Simulation summary

LaMoO4F (C2/m); r2SCAN; bulk modulus B 63 GPa
CaFeSiO5 (C2/c); HSE06; calculated bandgap energy 0.99 eV
AgZnAl2 (C2/m); r2SCAN; imaginary part of the dielectric constant due to interband transitions at 3 eV 13; imaginary part of the dielectric constant due to interband transitions at 5 eV 2.6
Ti4Ge(PO4)6 (R3); r2SCAN+U; electron DOS mass m_de 19 m0; effective density of states in the conduction band at 300 K 2e+21 per cm³; energy of the next conduction band above the lowest one 0.04 eV; effective hole mass 10 m0; m*_DOS,h 6.2 m0; effective DOS N_v (T = 300 K) 3.9e+20 per cm³